Q: What does r²SCAN+rVV10 give for MeSO3H adsorbed on hydroxylated monoclinic HfO2(-111), with 2.3 terminal OH and 2.3 bridging OH per nm² (coverage 0.76 per nm², intact) (remark: at best metastable, as a reacted form is lower in r2SCAN+rVV10)?
A: The deformation energy of the surface is 0.37 eV, the deformation energy of the adsorbate is 0.16 eV, the interaction energy of the deformed adsorbate and surface is -2.11 eV and the nonlocal dispersion term of the adsorption energy is -0.40 eV.

Task: estimate the a mean-field microkinetic model on RPBE//rev-vdW-DF2 (worse than guessing on published processes) result for thermal atomic layer deposition of rhodium on Rh(211) from (1,3-butadiene)(cyclopentadienyl)rhodium with NH3 as the co-reactant (doses: 10 Pa for 2 s then 100 Pa for 10 s, with 5 s purges) (remark: this model missed its lab check; every site acts as a step edge in the model; the precursor already loosens a ligand as it lands; the model has no sink for the precursor's carbon, so any that stays limits growth; no sign that the precursor is stable).
Answer: highest temperature of the ALD window (scanned from 50 to 400 °C) 400 °C

Task: estimate the PBE0-D3(BJ)/SMD//B3LYP-D4 result for the reaction of the OH⁻ anion with Y(OH)2(H2O)–OY(OH)2(H2O) (model compound for Y2O3) that cleaves the Y–O linkage in water (hydrolytic pathway, 1 M etchant, 3 added explicit waters) (remark: this method missed its lab check; the metal has fewer neighbors than in many solids, so may react far more easily than its film; the metal may hold too few waters; ωB97M-V's barriers on metals are below measured ones; forms with a further bridge, which can be much lower, were left out).
Answer: Gibbs energy barrier at 25 °C (largest rise from the reactants or any minimum reached first) 26.4 kJ/mol and log10 of the Eyring rate per bond in s⁻¹ (25 °C, 1 mol/L of etchant) 8.2

Task: estimate the r²SCAN+rVV10 result for HfCl4 adsorbed on a full inhibitor layer of acetic acid (bound by AcOH + NH2* → C2H3O2* + NH3; 4.3 per nm²) on NH2/NH-terminated amorphous Si3N4 (4.3 NH2/nm², 4.3 NH/nm²) (surface cell area 1.16 nm²) (remark: not checked against measurements; one patch of a glass that a learned potential made; the slab has a lower form).
Answer: molecular adsorption energy (negative if bound) -1.80 eV

Task: estimate the rev-vdW-DF2 result for solid Ge3NH9 (SMILES [GeH3][N]([GeH3])[GeH3]) (molecular crystal, space group P-1, Z = 2 in the primitive cell, hypothetical structure based on the Si analogue) (remark: this method missed its lab check on differences between like compounds).
Answer: change in zero-point energy on sublimation -2.6 kJ/mol

Task: estimate the ωB97M-V//ωB97X-D3(BJ) result for the gas-phase O-loss channel [MoOF2]⁺ → [MoF2]⁺ + O (remark: not checked against measurements; unsure, as CCSD(T) disagrees).
Answer: dissociation energy at 0 K 5.70 eV

Q: What does RPBE-D3//r²SCAN+rVV10 give for adsorption structure of SiF4 on dehydrated a-SiO2 bearing 1.4 free OH nm⁻² and strained, surface-exposed silicon atoms (coverage 0.69 per nm², reacted: split into SiF3 (on O) and F (on Si), 1 Si-F bond opened) (remark: the same calculation in r2SCAN+rVV10 missed its lab check; one small patch, and a learned potential made the glass; the surface is metastable, as it has a lower form; other products may be lower)?
A: The reactive adsorption energy from the gas (negative if exothermic) is -2.89 eV.

Task: estimate the r²SCAN + T-matrix and Boltzmann transport result for Al on a lattice site (Al_{C}) in cubic diamond (C) (q = +1, S = 2/2, without phonon–carrier scattering, n_def = 1×10²⁰ cm⁻³) (remark: this method missed its lab check on dopants that give free carriers; leaves out scattering by the defect's spin or reorientation; rough, as its spin state depends on the k-points; sensitive to a small gap between the defect's levels).
Answer: lattice thermal conductivity at 300 K (with only the defect's mass change) 1090 W/(m K) and lattice thermal conductivity at 300 K (with only the defect's force-constant change) 718 W/(m K)

Q: What does CCSD(T)//PBE0-D3(BJ) give for the gas-phase reaction WBr4 + SiH4 → WHBr3 + SiH3Br (remark: not checked against measurements)?
A: The reaction enthalpy at 298 K is 36.0 kJ/mol.

Task: estimate the r²SCAN+rVV10//rev-vdW-DF2 result for the CH3O* → HCHO* + H* step on the Si-terminated RhSi(011) slab (MnP prototype, axes b < a < c) (remark: not checked against measurements).
Answer: reaction energy (each species adsorbed separately) 0.57 eV

Q: What does collision-limit rate theory on ωB97M-V//ωB97X-D3(BJ) give for the abstraction SiH2(CH3)2(g) + Br(g) → SiH(CH3)2(g) + HBr(g) (remark: no saddle was found, and the real rate may be far lower)?
A: The log10 of an upper bound on the rate constant in cm³ molecule⁻¹ s⁻¹ (100 °C, high-pressure limit) is -12.9, the log10 of an upper bound on the rate constant in cm³ molecule⁻¹ s⁻¹ (200 °C, high-pressure limit) is -11.7, the log10 of an upper bound on the rate constant in cm³ molecule⁻¹ s⁻¹ (300 °C, high-pressure limit) is -11.0 and the log10 of an upper bound on the rate constant in cm³ molecule⁻¹ s⁻¹ (400 °C, high-pressure limit) is -10.4.

Q: What does DD-PBE0 on HSE06 geometries give for a Zn monovacancy (V_{Zn}) in B4 ZnO (charge 0, spin 1, about Cs symmetry, nucleus: O with 3 Zn at 1.89 to 1.90 Å, 3.51 Å from the atom with the most spin)?
A: The isotropic ¹⁷O hyperfine coupling a is -3.76 MHz, the axial ¹⁷O hyperfine coupling b (A∥ = a + 2b) is -3.90 MHz, the quadrupole coupling eQVzz/h of ¹⁷O is 2.89 MHz and the net spin on the atom (in its Voronoi cell) is 0.050 electrons.